Simulation summary

TiVP4O14 in P1, +1% biaxial strain in the (001) plane
functional: DFT-PBE
cell volume per atom: 13 Å3/atom

Re2WS3Se3, 2D slab, in-plane εxx = εyy = +2%
functional: PET-OMAD-S (machine-learned potential)
strain energy per atom: 11.45 meV per atom
mean in-plane stress (σxx + σyy)/2 (negative in compression): 2.984 N/m